r²SCAN+rVV10 run on Cs3SbSe3 (P213) finished: G-modulus = 6 GPa, E = 15 GPa
r²SCAN+rVV10 run on La2AlTe (Cmcm) (remark: the magnetic order is undecided) finished: magnetization M = 0.06 Bohr magnetons per atom
r2SCAN meta-GGA run on Dy3GaO6 (Cmc21) finished: crystallographic density Dx = 8.23 g/cm³, formation energy ΔEcp relative to the most competing phases = -3 meV per atom
r2SCAN meta-GGA run on La3Zn2Ga9 (Immm), (130) surface (remark: perhaps lowered by a distortion) finished: surface energy σ = 0.77 J/m2